Simulation summary

* tetragonal MgZnGe2Sb4 (I-4, tetragonal), neutral V_Ge center (site 2 of 2), 32-atom supercell: LAK (remark: doubtful) total spin magnetic moment of the cell 0.250 Bohr magnetons, maximum atom-resolved spin moment 0.009 Bohr magnetons
* HfMo2 (Fd-3m), neutral Mo vacancy, 24-atom cell: DFT (PBEsol) DOS within ~0.4 eV of EF 0.778 states/eV per atom
* chalcopyrite-type zinc germanium phosphide, (110) facet, 3.9 Å thick film: DFT (PBE) valence band maximum below the vacuum level 5.7 eV
* cubic Mg4Ag3Au (Im-3m, cubic), Cu_Mg center, substituted fraction x = 1/16: DFT (r2SCAN) (remark: doubtful) substitution energy E_sub 0.9 eV
* cubic CsRbTeBr6 (F-43m, cubic): DFT (PBEsol) hole conductivity effective mass (directional harmonic mean) 1.938 m_0, Voigt–Reuss–Hill shear modulus 7.08 GPa, Young's modulus (Voigt–Reuss–Hill average) 18.03 GPa, largest normal-mode wavenumber at the simulation cell's Brillouin-zone center 204.5 cm-1, ΔE_mix vs. Fm-3m Rb2TeBr6 and Fm-3m Cs2TeBr6 0.564 meV per atom, VRH Poisson's ratio 0.274
* willemite-II silicon nitride, neutral V_Si center, 28-site supercell, μ_Si at the Si-rich limit: DFT-LDA (remark: doubtful: it includes the strain energy of another functional's geometry) defect formation enthalpy ΔHf 11.2 eV
* trigonal TaSiC2 (P3m1, trigonal): AM05 DOS within ~0.4 eV of EF 0.301 states/eV per atom
* monoclinic KSb (P21/c, monoclinic), (010) facet, 7.1 Å thick film: DFT (PBE) valence band maximum below the vacuum level 3.1 eV